## TiC on 1.8 nm HfO2 and 0.7 nm SiO2, cap plane with 1 Si, oxygen plane with 1 N, contact plane with 4 Hf
Our DFT code (PBE) results
transistor threshold voltage VTH: -0.126 V
EWF: 4.08 eV
work of separation: 4.91 J m-2

## TiN metal gate on 1.8 nm of HfO₂ over 0.7 nm of SiO₂ with 1 titanium atom(s) in the capping plane and with 3 oxygen-plane and 4 contact-plane sites vacant
Our DFT code (r2SCAN) results
transistor threshold voltage VTH: -0.374 V
log₁₀ of the gate current density Jg: -1.06 A/cm²
EWF: 3.83 eV

## MoC on 2.9 nm HfO2 and 0.4 nm SiO2, cap plane with 1 Al, contact plane with 2 Ir
drift-diffusion with the PBEsol/HSE06 barrier results
transistor threshold voltage VTH: 0.204 V
Qch/q: 8.13 10¹²/cm²

## TaC on 2.5 nm HfO2 and 0.5 nm SiO2, oxygen plane with 3 N, contact plane with 1 Mo
VASP (PBE) results
transistor threshold voltage VTH: 0.144 V
log₁₀ of the gate current density Jg: -5.14 A/cm²
EWF: 4.35 eV

## WC–HfO₂–SiO₂ trilayer (HfO₂ thickness 2.8 nm, SiO₂ thickness 0.4 nm, cap-plane Sc count 1, O-plane N count 1)
Our DFT code (LDA) results
transistor threshold voltage VTH: 0.274 V
log₁₀ of the gate current density Jg: -6.58 A/cm²
Qch/q: 7.02 10¹²/cm²
EWF: 4.48 eV
work of separation: 5.50 J m-2

## HfN metal gate on 1.8 nm of HfO₂ over 0.7 nm of SiO₂ with 2 aluminum atom(s) in the capping plane and with 3 oxygen-plane and 4 contact-plane sites vacant
Our DFT code (LDA) results
transistor threshold voltage VTH: 0.335 V
log₁₀ of the gate current density Jg: -4.06 A/cm²
EWF: 4.54 eV
work of separation: 7.42 J m-2